When a H interstitial complexed with a vacant Ga site in zinc blende gallium(III) arsenide in #216 (charge 0, spin 1, about Cs symmetry, nucleus: As with 4 Ga at 2.45 to 2.48 Å, 4.08 Å from the atom with the most spin, mean of 2 alike) is calculated with HSE06 (remark: the ground state is unsure; the isotropic part lacks core polarization; in a test radical the isotropic part was over 25% off the all-electron value), the ⁷⁵As principal hyperfine coupling constant of smallest magnitude is 4.28 MHz, the ⁷⁵As principal hyperfine coupling constant of intermediate magnitude is 4.84 MHz and the ⁷⁵As hyperfine principal component A_zz (largest in magnitude) is 30.8 MHz.